DFT results

one-shot HSE06 on r2SCAN+rVV10 orbitals and geometries run on a free-standing (111) film of 3 cation layers cut from polar orthorhombic (Pca21) ZrO2, polar axis c, with 4 × (O replaced by 2 F) on each face per 46 Å² cell (remark: this method missed its lab check; it may have no barrier to the lower form; only metastable; the k-mesh can miss a band edge) finished: ionisation energy from the bulk band edge (polarisation's positive face) = 10.02 eV, ionisation energy from the bulk band edge (polarisation's negative face) = 10.53 eV
one-shot HSE06 on r2SCAN+rVV10 orbitals and geometries run on M-phase (P21/c) HfO2 (001) film with 4 layers of metal ions and vacuum on both sides, O → 2 F substitution, 2 per 26 Å² on each side (remark: this method missed its lab check; the k-mesh can miss a band edge) finished: IE from the bulk valence band edge (two-face mean) = 10.24 eV
one-shot HSE06 on r2SCAN+rVV10 orbitals and geometries run on a free-standing (001) film of 6 cation layers cut from polar orthorhombic (Pca21) Hf0.5Zr0.5O2, polar axis c, Hf and Zr in alternate planes, in-plane lattice relaxed, with areas as cut, with 1 × (OH⁻ added on the positive face and H⁺ added on the negative face) per 26 Å² cell (remark: not checked against measurements; sensitive to the arrangement of H; the k-mesh can miss a band edge) finished: ionization energy I at the face with positive polarization charge = 7.27 eV, ionization energy of the negative polar surface = 7.08 eV, E_vac − E_CBM at the positive polar face = 2.13 eV, χ (P⁻ surface) = 1.94 eV, computed VBM–CBM gap (counting any surface states) = 5.1 eV